Computed values

ordered Hf0.5Ti2.5N2 [C2/m] was studied in r2SCAN, where its mass density equals 6.68 g/cm³, its decomposition energy ΔEd (compound minus competing phases) equals 78 meV per atom, its cohesion energy equals 6.49 eV atom⁻¹ and its DOS at EF equals 0.51 per eV per atom.